{"compound": "rhombohedral intermetallic Mg5Ag", "space_group": "R32", "method": "DFT (r2SCAN)", "calculated band gap [eV]": 0.00}
{"compound": "tetragonal intermetallic SrMg8Al4", "space_group": "I4/mmm", "method": "DFT (r2SCAN)", "calculated band gap [eV]": 0.00}
{"compound": "Co4TeO8", "space_group": "P-1", "method": "r2SCAN+U", "calculated band gap [eV]": 0.80}
{"compound": "monoclinic RbCu2I2Br", "space_group": "P2_1/m", "method": "r2SCAN+rVV10", "calculated band gap [eV]": 2.37}
{"compound": "rhombohedral CsBiBe2Br8 (cesium bismuth beryllium bromide)", "space_group": "R-3", "method": "hybrid DFT (HSE06)", "calculated band gap [eV]": 3.72}
{"compound": "triclinic C22H28I2N4O2PtS2", "space_group": "P-1", "method": "hybrid DFT (HSE06)", "calculated band gap [eV]": 3.25}
{"compound": "tetragonal La3CeCu2O8 (lanthanum cerium copper oxide)", "space_group": "P4mm", "method": "hybrid DFT (HSE06)", "calculated band gap [eV]": 0.00}
{"compound": "cubic Ra2YPuO6 (radium yttrium plutonium oxide)", "space_group": "Fm-3m", "method": "hybrid DFT (HSE06)", "calculated band gap [eV]": 3.09}
{"compound": "tetragonal Ba4In2Se2S5", "space_group": "P4/mbm", "method": "hybrid DFT (HSE06)", "calculated band gap [eV]": 3.13}
{"compound": "cubic Fr2InAmI6 (francium indium americium iodide)", "space_group": "Fm-3m", "method": "r2SCAN+rVV10", "calculated band gap [eV]": 0.00}
{"compound": "monoclinic MgSc2Br6 (magnesium scandium bromide)", "space_group": "C2/m", "method": "hybrid DFT (HSE06)", "calculated band gap [eV]": 0.81}
{"compound": "monoclinic KNp2Br6 (potassium neptunium bromide)", "space_group": "C2/m", "method": "r2SCAN+rVV10", "calculated band gap [eV]": 0.45}
{"compound": "monoclinic CsRbTiO3 (cesium rubidium titanium oxide)", "space_group": "C2/c", "method": "hybrid DFT (HSE06)", "calculated band gap [eV]": 5.38}
{"compound": "triclinic C11H15N3O5", "space_group": "P-1", "method": "hybrid DFT (HSE06)", "calculated band gap [eV]": 4.35}
{"compound": "crawfordite (Na3Sr(CO3)(PO4))", "method": "DFT (r2SCAN)", "calculated band gap [eV]": 5.13}
{"compound": "triclinic C15H13ClN2O2S", "space_group": "P-1", "method": "r2SCAN+rVV10", "calculated band gap [eV]": 2.35}
{"compound": "AlMoSbO6", "space_group": "P-31c", "method": "DFT (r2SCAN)", "calculated band gap [eV]": 0.56}
{"compound": "LaTcNiSi2", "space_group": "I-4m2", "method": "DFT (r2SCAN)", "calculated band gap [eV]": 0.00}
{"compound": "CuNi2SbO6", "space_group": "R3", "method": "hybrid DFT (HSE06)", "calculated band gap [eV]": 1.61}
{"compound": "InSnF3", "space_group": "P21/m", "method": "r2SCAN+rVV10", "calculated band gap [eV]": 1.78}
{"compound": "triclinic C9H10ClNO3S", "space_group": "P-1", "method": "hybrid DFT (HSE06)", "calculated band gap [eV]": 4.72}
{"compound": "cubic Sr2MnZrO6 (strontium manganese zirconium oxide)", "space_group": "Fm-3m", "method": "hybrid DFT (HSE06)", "calculated band gap [eV]": 3.36}
{"compound": "rhombohedral K3Co2Br8 (potassium cobalt bromide)", "space_group": "R-3m", "method": "hybrid DFT (HSE06)", "calculated band gap [eV]": 0.00}
{"compound": "rhombohedral CaRh4Ga2Si (calcium rhodium gallium silicide)", "space_group": "R-3m", "method": "hybrid DFT (HSE06)", "calculated band gap [eV]": 0.00}